First-principles data

With r²SCAN+rVV10, we obtain for TlNbOBr₄ (C2, #5) a V/N of 27.0 Å3/atom.
With OFR2, we obtain for AlIn₃PAsSb₂ (Amm2, #38) a V/N of 29.0 Å3/atom.
With r²SCAN, we obtain for BaIn (Cmcm, #63) a V/N of 36.4 Å3/atom.
Calculations on BaSrRhGe (R3m, #160) with PET-MAD-S 1.6 (machine-learned potential) yield a V/N of 34.4 Å3/atom.
Calculations on AgCu₂ (P3̄m1, #164) with r²SCAN yield a V/N of 13.6 Å3/atom.
With r²SCAN, we obtain for Rh2Pt3 (I4/mmm) a V/N of 14.7 Å3/atom.
Calculations on Ba₂Pd₂LiAgZn₂ (Pm, #6) with PET-OMat-S (machine-learned potential) yield a V/N of 25.4 Å3/atom.
Calculations on VTi₃C₃N (R3m, #160) with r²SCAN yield a V/N of 9.6 Å3/atom.